Simulation summary

formula, system, theory, remark, result
Sb on W's site in amorphous WN, mean over sites, RPBE on r2SCAN geometries, not checked against measurements; a learned potential made the glass; some hops differ from the host atom's; only 1 site gave a value; sites were chosen for an easy hop of the host's atom, binding energy to a neighbouring W vacancy (positive if they attract) 0.04 eV; activation energy of the vacancy hop relative to W's own (barrier difference less binding) -1.07 eV
W-site Zr in amorphous WN, mean over sites, PBEsol on r2SCAN geometries, not checked against measurements; a learned potential made the glass; sites were chosen for an easy hop of the host's atom, binding energy to a neighbouring W vacancy (positive if they attract) -0.15 eV; barrier to hop into a neighbouring W vacancy 0.60 eV; activation energy of the vacancy hop relative to W's own (barrier difference less binding) -0.44 eV
W-site Cu in amorphous W36Si14N50, mean over sites, PBEsol on r2SCAN geometries, not checked against measurements; a learned potential made the glass; only 1 site gave a value; sites were chosen for an easy hop of the host's atom, binding energy to a neighbouring W vacancy (positive if they attract) 0.50 eV
W-site Ru in amorphous Ni55W45, mean over sites, PBEsol on r2SCAN geometries, not checked against measurements; a learned potential made the glass; only 1 site gave a value; sites were chosen for an easy hop of the host's atom, binding energy to a neighbouring W vacancy (positive if they attract) 0.01 eV; barrier to hop into a neighbouring W vacancy 0.80 eV